Computed values

* Rb2Au3Tl in #51: r²SCAN nearest neighbours (Au–Tl) 2.77 Å, nearest neighbours (Au–Au) 2.82 Å, nearest neighbours (Rb–Au) 3.50 Å
* Mg6AgAu3 in #11: r²SCAN nearest neighbours (Mg–Au) 2.72 Å, nearest neighbours (Mg–Ag) 2.79 Å, nearest neighbours (Mg–Mg) 2.92 Å
* Ag3IrBr8 in #166: r2SCAN+rVV10 nearest neighbours (Ir–Br) 2.48 Å, nearest neighbours (Ag–Br) 2.66 Å
* LaCuSe2 in P2/m: r2SCAN+rVV10 nearest neighbours (Cu–Se) 2.45 Å, nearest neighbours (La–Se) 2.98 Å
* RbCu2TcBr8 in #12: r2SCAN+rVV10 nearest neighbours (Cu–Br) 2.29 Å, nearest neighbours (Tc–Br) 2.51 Å, nearest neighbours (Rb–Br) 3.46 Å
* Ni2Pt in #62: r²SCAN nearest neighbours (Ni–Pt) 2.53 Å, nearest neighbours (Ni–Ni) 2.55 Å
* YNiSi3 in #107: r²SCAN nearest neighbours (Ni–Si) 2.24 Å, nearest neighbours (Y–Si) 3.02 Å
* Ca3RuBr3 in #11: r2SCAN+rVV10 nearest neighbours (Ru–Ru) 2.33 Å, nearest neighbours (Ca–Ru) 2.85 Å, nearest neighbours (Ca–Br) 2.87 Å
* Sc2HfSe4 in #65: r²SCAN nearest neighbours (Sc–Se) 2.68 Å, nearest neighbours (Hf–Se) 2.70 Å
* NaCrSnF6 in P-31c: r2SCAN+U nearest neighbours (Cr–F) 1.92 Å, nearest neighbours (Na–F) 2.26 Å, nearest neighbours (Sn–F) 2.41 Å
* SmPdTl in #189: r²SCAN nearest neighbours (Pd–Tl) 2.84 Å, nearest neighbours (Sm–Pd) 3.07 Å
* MgNbPd6 in #123: r²SCAN nearest neighbours (Nb–Pd) 2.74 Å, nearest neighbours (Pd–Pd) 2.74 Å, nearest neighbours (Mg–Pd) 2.79 Å